DFT results

Zr3Sn2(211) slab (No. 127) by r²SCAN => surface formation energy 1.38 J/m2
Ti2AuBe2(100) slab (No. 127) by GGA-PBEsol => surface formation energy 2.69 J/m2
ZrSnS3(103) slab (No. 62) by r²SCAN+rVV10 => surface formation energy 0.29 J/m2
Co3GaSn2(20-21) slab (No. 191) by r²SCAN => surface formation energy 1.18 J/m2
SrY2O(10-11) slab (No. 166) by r²SCAN (remark: perhaps lowered by a distortion) => surface formation energy 0.54 J/m2
Sr24Hf5VO36 (P-1), (101) surface by r²SCAN => surface formation energy 1.01 J/m2
CaCu9Si2(001) slab (No. 141) by r²SCAN => surface formation energy 1.48 J/m2
Bi2GeSe4 (R3m), (11-20) surface by r²SCAN+D4 => surface formation energy 0.48 J/m2
Fe6Co(02-27) slab (No. 166) by r²SCAN => surface formation energy 2.57 J/m2
Cr3GeN(110) slab (No. 113) by GGA-PBEsol => surface formation energy 2.00 J/m2
CuZn2GaTe4(110) slab (No. 121) by r²SCAN => surface formation energy 0.34 J/m2
NbWB(041) slab (No. 63) by r²SCAN => surface formation energy 3.59 J/m2
Ba5Sb2O2(001) slab (No. 62) by r²SCAN => surface formation energy 0.47 J/m2
Sb3O4F(101) slab (No. 13) by r²SCAN+rVV10 => surface formation energy 0.44 J/m2
LiNdS2(011) slab (No. 14) by r²SCAN+rVV10 => surface formation energy 0.75 J/m2
Er2CuAl(211) slab (No. 225) by r²SCAN+rVV10 => surface formation energy 1.56 J/m2